DFT results

Task: estimate the scalar-relativistic Hartree-Fock result for the Ca–Mo pair (neutral atoms, isolated) (lowest electronic state found, relative to the separated-atom limit) (remark: not checked against measurements).
Answer: interatomic potential at 2 Å 5.263 eV, interatomic potential at 2.2 Å 3.314 eV, interatomic potential at 2.4 Å 2.029 eV, interatomic potential at 2.6 Å 1.184 eV and interatomic potential at 2.8 Å 0.636 eV

Task: estimate the scalar-relativistic LDA result for the Sn–Ba pair (neutral atoms, isolated) (lowest electronic state found, relative to the separated-atom limit) (remark: not checked against measurements).
Answer: interatomic potential at 1.4 Å 65.57 eV, interatomic potential at 1.5 Å 45.47 eV, interatomic potential at 1.6 Å 31.29 eV, interatomic potential at 1.8 Å 14.18 eV, interatomic potential at 2 Å 5.715 eV and interatomic potential at 2.2 Å 1.627 eV

Task: estimate the scalar-relativistic PBE0 result for the Cl–Nb pair (neutral atoms, isolated) (lowest electronic state found, relative to the separated-atom limit) (remark: not checked against measurements).
Answer: interatomic potential at 1.2 Å 49.26 eV, interatomic potential at 1.3 Å 30.90 eV, interatomic potential at 1.4 Å 18.78 eV, interatomic potential at 1.5 Å 10.70 eV, interatomic potential at 1.6 Å 5.294 eV and interatomic potential at 1.8 Å -0.874 eV

Q: What does scalar-relativistic PBE0 give for the Zn–Te pair (neutral atoms, isolated) (lowest electronic state found, relative to the separated-atom limit) (remark: not checked against measurements)?
A: The interatomic potential at 0.3 Å is 9483.7 eV, the interatomic potential at 0.35 Å is 6373.6 eV, the interatomic potential at 0.4 Å is 4488.0 eV, the interatomic potential at 0.45 Å is 3185.4 eV, the interatomic potential at 0.5 Å is 2269.0 eV and the interatomic potential at 0.6 Å is 1240.8 eV.

Q: What does scalar-relativistic PBE0 give for the Mg–In pair (neutral atoms, isolated) (lowest electronic state found, relative to the separated-atom limit) (remark: not checked against measurements)?
A: The interatomic potential at 1.1 Å is 66.52 eV, the interatomic potential at 1.2 Å is 43.87 eV, the interatomic potential at 1.3 Å is 29.76 eV, the interatomic potential at 1.4 Å is 20.70 eV, the interatomic potential at 1.5 Å is 14.68 eV and the interatomic potential at 1.6 Å is 10.56 eV.

Task: estimate the scalar-relativistic CCSD(T) result for the Ga–Ta pair (neutral atoms, isolated) (lowest electronic state found, relative to the separated-atom limit) (remark: not checked against measurements; lacks spin-orbit coupling, which matters here).
Answer: interatomic potential at 1.6 Å 11.57 eV, interatomic potential at 2 Å 0.513 eV, interatomic potential at 2.2 Å -0.879 eV and interatomic potential at 2.4 Å -1.660 eV

Task: estimate the scalar-relativistic Hartree-Fock result for the Ne–Ti pair (neutral atoms, isolated) (lowest electronic state found, relative to the separated-atom limit) (remark: not checked against measurements).
Answer: interatomic potential at 0.125 Å 10911.6 eV, interatomic potential at 0.15 Å 7955.4 eV, interatomic potential at 0.2 Å 4577.8 eV, interatomic potential at 0.25 Å 2855.5 eV, interatomic potential at 0.3 Å 1910.7 eV and interatomic potential at 0.35 Å 1354.6 eV

Task: estimate the scalar-relativistic r2SCAN result for the Rb–Rh pair (neutral atoms, isolated) (lowest electronic state found, relative to the separated-atom limit) (remark: not checked against measurements).
Answer: interatomic potential at 2.2 Å -0.564 eV

Q: What does scalar-relativistic r2SCAN give for the Ag–Sb pair (neutral atoms, isolated) (lowest electronic state found, relative to the separated-atom limit) (remark: not checked against measurements)?
A: The interatomic potential at 0.35 Å is 9036.1 eV, the interatomic potential at 0.4 Å is 6254.5 eV, the interatomic potential at 0.45 Å is 4533.7 eV, the interatomic potential at 0.5 Å is 3378.0 eV, the interatomic potential at 0.6 Å is 1923.2 eV and the interatomic potential at 0.7 Å is 1107.6 eV.

Q: What does scalar-relativistic ωB97M-V give for an isolated pair of neutral Sc and Sb atoms (lowest electronic state found, relative to the separate atoms) (remark: not checked against measurements)?
A: The interatomic potential at 0.6 Å is 1039.8 eV, the interatomic potential at 0.7 Å is 609.1 eV, the interatomic potential at 0.8 Å is 380.8 eV, the interatomic potential at 0.9 Å is 250.5 eV, the interatomic potential at 1 Å is 169.3 eV and the interatomic potential at 1.1 Å is 115.2 eV.

Q: What does scalar-relativistic PBE0 give for the He–Ta pair (neutral atoms, isolated) (lowest electronic state found, relative to the separated-atom limit) (remark: not checked against measurements; lacks spin-orbit coupling, which matters here)?
A: The interatomic potential at 0.6 Å is 140.4 eV, the interatomic potential at 0.7 Å is 83.83 eV, the interatomic potential at 0.8 Å is 52.14 eV, the interatomic potential at 0.9 Å is 33.09 eV, the interatomic potential at 1 Å is 21.07 eV and the interatomic potential at 1.1 Å is 13.33 eV.

Task: estimate the scalar-relativistic Hartree-Fock result for the Si–Cr pair (neutral atoms, isolated) (lowest electronic state found, relative to the separated-atom limit) (remark: not checked against measurements).
Answer: interatomic potential at 0.45 Å 962.7 eV, interatomic potential at 0.5 Å 717.3 eV, interatomic potential at 0.6 Å 429.2 eV, interatomic potential at 0.7 Å 272.6 eV, interatomic potential at 0.8 Å 174.6 eV and interatomic potential at 0.9 Å 108.7 eV

Task: estimate the scalar-relativistic MP2 result for the Mn–Tc pair (neutral atoms, isolated) (lowest electronic state found, relative to the separated-atom limit) (remark: not checked against measurements).
Answer: interatomic potential at 0.3 Å 7125.0 eV, interatomic potential at 0.35 Å 4758.4 eV, interatomic potential at 0.4 Å 3317.2 eV, interatomic potential at 0.45 Å 2375.3 eV, interatomic potential at 0.5 Å 1739.2 eV and interatomic potential at 0.6 Å 975.8 eV

Task: estimate the scalar-relativistic LDA result for the Pd–Sn pair (neutral atoms, isolated) (lowest electronic state found, relative to the separated-atom limit) (remark: not checked against measurements).
Answer: interatomic potential at 0.35 Å 8787.8 eV, interatomic potential at 0.4 Å 6055.6 eV, interatomic potential at 0.45 Å 4369.8 eV, interatomic potential at 0.5 Å 3252.3 eV, interatomic potential at 0.6 Å 1850.4 eV and interatomic potential at 0.7 Å 1056.9 eV

Task: estimate the scalar-relativistic MP2 result for the Cl–Cr pair (neutral atoms, isolated) (lowest electronic state found, relative to the separated-atom limit) (remark: not checked against measurements; less sure, as one determinant describes the pair poorly).
Answer: interatomic potential at 2 Å -3.009 eV

Q: What does scalar-relativistic r2SCAN give for the Ge–Lu pair (neutral atoms, isolated) (lowest electronic state found, relative to the separated-atom limit) (remark: not checked against measurements)?
A: The interatomic potential at 0.8 Å is 455.5 eV, the interatomic potential at 0.9 Å is 276.4 eV, the interatomic potential at 1 Å is 173.0 eV, the interatomic potential at 1.1 Å is 109.6 eV, the interatomic potential at 1.2 Å is 69.71 eV and the interatomic potential at 1.3 Å is 44.46 eV.

Q: What does scalar-relativistic CCSD(T) give for the C–Rh pair (neutral atoms, isolated) (lowest electronic state found, relative to the separated-atom limit) (remark: not checked against measurements)?
A: The interatomic potential at 1 Å is 24.79 eV, the interatomic potential at 1.1 Å is 10.59 eV, the interatomic potential at 1.2 Å is 2.468 eV, the interatomic potential at 1.3 Å is -2.129 eV and the interatomic potential at 1.4 Å is -4.605 eV.

Task: estimate the scalar-relativistic ωB97M-V result for the Si–Te pair (neutral atoms, isolated) (lowest electronic state found, relative to the separated-atom limit) (remark: not checked against measurements).
Answer: interatomic potential at 0.25 Å 7761.5 eV, interatomic potential at 0.3 Å 5178.8 eV, interatomic potential at 0.35 Å 3586.9 eV, interatomic potential at 0.4 Å 2528.1 eV, interatomic potential at 0.45 Å 1829.6 eV and interatomic potential at 0.5 Å 1360.5 eV

Task: estimate the scalar-relativistic MP2 result for the Mo–Pt pair (neutral atoms, isolated) (lowest electronic state found, relative to the separated-atom limit) (remark: not checked against measurements; lacks spin-orbit coupling, which matters here; far from CCSD(T), as second order isn't enough).
Answer: interatomic potential at 1.6 Å 8.146 eV and interatomic potential at 1.8 Å -0.494 eV

Task: estimate the scalar-relativistic MP2 result for the O–Hg pair (neutral atoms, isolated) (lowest electronic state found, relative to the separated-atom limit) (remark: not checked against measurements).
Answer: interatomic potential at 0.5 Å 990.5 eV, interatomic potential at 0.6 Å 545.3 eV, interatomic potential at 0.7 Å 311.8 eV, interatomic potential at 0.8 Å 184.8 eV, interatomic potential at 0.9 Å 111.9 eV and interatomic potential at 1 Å 67.97 eV

Q: What does scalar-relativistic ωB97M-V give for the Cl–K pair (neutral atoms, isolated) (lowest electronic state found, relative to the separated-atom limit) (remark: not checked against measurements)?
A: The interatomic potential at 0.15 Å is 11264.2 eV, the interatomic potential at 0.2 Å is 6469.7 eV, the interatomic potential at 0.25 Å is 4126.4 eV, the interatomic potential at 0.3 Å is 2843.3 eV, the interatomic potential at 0.35 Å is 1961.6 eV and the interatomic potential at 0.4 Å is 1391.5 eV.

Task: estimate the scalar-relativistic Hartree-Fock result for the O–Cl pair (neutral atoms, isolated) (lowest electronic state found, relative to the separated-atom limit) (remark: not checked against measurements).
Answer: interatomic potential at 0.1 Å 10148.0 eV, interatomic potential at 0.125 Å 7131.7 eV, interatomic potential at 0.15 Å 5275.4 eV, interatomic potential at 0.2 Å 3149.6 eV, interatomic potential at 0.25 Å 1996.2 eV and interatomic potential at 0.3 Å 1321.0 eV

Task: estimate the scalar-relativistic ωB97M-V result for the Rb–Os pair (neutral atoms, isolated) (lowest electronic state found, relative to the separated-atom limit) (remark: not checked against measurements; lacks spin-orbit coupling, which matters here).
Answer: interatomic potential at 1.8 Å 6.021 eV, interatomic potential at 2 Å 2.448 eV, interatomic potential at 2.2 Å 0.608 eV, interatomic potential at 2.4 Å -0.331 eV and interatomic potential at 2.6 Å -0.856 eV

Q: What does scalar-relativistic Hartree-Fock give for the Co–Os pair (neutral atoms, isolated) (lowest electronic state found, relative to the separated-atom limit) (remark: not checked against measurements)?
A: The interatomic potential at 0.8 Å is 404.7 eV and the interatomic potential at 0.9 Å is 235.6 eV.